ordered Hg0.75Zn0.25S0.5Se0.5 (#35), Au incorporated on the Zn sublattice (Au_Zn), 1 in 4 / PBEsol / substitution energy E_sub 2.01 eV
MoP3TaW (#146), Ti incorporated on the Ta sublattice (Ti_Ta), 1 in 4 / r2SCAN / substitution energy E_sub -0.72 eV